Q: What does r2SCAN+rVV10 give for tricarbonyl(trimethylenemethane)ruthenium adsorbed on a full inhibitor layer of hexafluoroacetylacetone (enol) (bound by Hhfac → C5HO2F6* + ½ H2; 2.8 per nm²) on pristine TiN(100) (simulation cell cross-section 1.78 nm²) (remark: its electronic state is in doubt)?
A: The shortest O–H distance between the molecule and an inhibitor (O in the molecule, H in the inhibitor) is 2.42 Å, the height of the precursor Ru atom above the topmost heavy atom of the undisturbed layer is 2.5 Å and the Bader charge of the adsorbate is 0.02 e.

Q: What does r2SCAN+rVV10 give for RuO4 adsorbed on a full inhibitor layer of butanoic acid (bound by nPrCOOH + NH2* → C4H7O2* + NH3; 4.3 per nm²), less one molecule per cell, on amorphous Si3N4 with 4.3 NH2 and 4.3 NH per nm² (1.16 nm² cell) (remark: one patch of a glass that a learned potential made; the slab has a lower form)?
A: The shortest O–H distance between the molecule and an inhibitor (O in the molecule, H in the inhibitor) is 2.32 Å, the height of the precursor Ru atom above the topmost heavy atom of the undisturbed layer is -0.9 Å and the Bader charge of the adsorbate is -0.20 e.

Task: estimate the r2SCAN+rVV10 result for Mo(CO)6 adsorbed on a full inhibitor layer of pivalic acid (bound by tBuCOOH + OH* → C5H9O2* + H2O; 3.6 per nm²) on a-Al2O3 (7.2 OH/nm²) (simulation cell cross-section 1.11 nm²) (remark: one patch of a glass that a learned potential made; the slab has a lower form).
Answer: shortest O–H distance between the molecule and an inhibitor (O in the molecule, H in the inhibitor) 2.69 Å, height of the precursor Mo atom above the topmost heavy atom of the undisturbed layer 3.6 Å and Bader charge of the adsorbate -0.02 e

Q: What does r2SCAN+rVV10 give for tricarbonyl(1,3-cyclohexadiene)ruthenium adsorbed on a full inhibitor layer of butylphosphonic acid (bound by BuPO3H2 + OH* → PC4H10O3* + H2O; 3.4 per nm²) on a-SiO2 (4.1 OH/nm²) (simulation cell cross-section 1.45 nm²) (remark: one patch of a glass that a learned potential made; the slab has a lower form)?
A: The shortest O–H distance between the molecule and an inhibitor (O in the molecule, H in the inhibitor) is 2.46 Å, the height of the precursor Ru atom above the topmost heavy atom of the undisturbed layer is 0.2 Å and the Bader charge of the adsorbate is -0.01 e.

Task: estimate the r2SCAN+rVV10 result for Mo(CO)6 adsorbed on a full inhibitor layer of methanesulfonic acid (bound by MeSO3H → CH3SO3* + ½ H2; 5.9 per nm²) on bare Mo(110) (1.54 nm² cell).
Answer: shortest O–H distance between the molecule and an inhibitor (O in the molecule, H in the inhibitor) 2.58 Å, height of the precursor Mo atom above the topmost heavy atom of the undisturbed layer 4.0 Å and Bader charge of the adsorbate -0.02 e

Task: estimate the r2SCAN+rVV10 result for Hf(NO3)4 adsorbed on a full inhibitor layer of butanethiol (bound by BuSH → C4H9* + S* + ½ H2; 2.7 per nm²) on bare W(110) (1.48 nm² cell) (remark: the adsorbed precursor is ionized, so this holds only at about one per cell).
Answer: shortest O–H distance between the molecule and an inhibitor (O in the molecule, H in the inhibitor) 2.39 Å, height of the precursor Hf atom above the topmost heavy atom of the undisturbed layer 1.6 Å and Bader charge of the adsorbate -0.48 e

Q: What does r2SCAN+rVV10 give for MoO2Cl2 adsorbed on a full inhibitor layer of butanethiol (bound by BuSH → C4H9S* + ½ H2; 5.7 per nm²) on bare Ru(0001) (1.57 nm² cell) (remark: it binds more strongly between the inhibitors)?
A: The shortest O–H distance between the molecule and an inhibitor (O in the molecule, H in the inhibitor) is 2.59 Å, the height of the precursor Mo atom above the topmost heavy atom of the undisturbed layer is 2.3 Å and the Bader charge of the adsorbate is -0.40 e.

Task: estimate the r2SCAN+rVV10 result for RuO4 adsorbed on a full inhibitor layer of benzotriazole (bound by benzotriazole → C6H4N3* + ½ H2; 4.7 per nm²) on bare Cu(111) (1.48 nm² cell) (remark: it binds more strongly between the inhibitors; the adsorbed precursor is ionized, so this holds only at about one per cell).
Answer: shortest O–H distance between the molecule and an inhibitor (O in the molecule, H in the inhibitor) 2.41 Å, height of the precursor Ru atom above the topmost heavy atom of the undisturbed layer 2.4 Å and Bader charge of the adsorbate -0.45 e